Simulation summary

When Fe$_{5}$Ti in Cmmm is calculated with PBEsol (remark: doubtful: it relaxed to a cell whose proportions differ from the given one's by over 8%), the calculated band gap is 0.00 eV.
We ran LDA on PdZn$_{2}$ in Fm$\bar{3}$m and found that its lowest optical phonon at the zone centre (negative if imaginary) is 162.2 cm⁻¹.
We ran M08-SO on Al$_{2}$SeSn in I$\bar{4}$2d (+1% isotropic strain within the (110) plane) and found that its calculated smallest direct gap is 3.360 eV.
We ran PBEsol on HfW in P4/nmm and found that its density of states within about 0.2 eV of the Fermi level is 1.248 states/eV per atom, its mean Fermi velocity is 3.421 10⁵ m/s, its Drude plasma energy (mean over directions) is 5.447 eV, its Drude plasma energy (in the basal plane) is 6.005 eV, its Drude plasma energy (along c) is 4.108 eV and its resistivity times mean free path, ρλ (mean over directions) is 7.144 10⁻¹⁶ Ω m².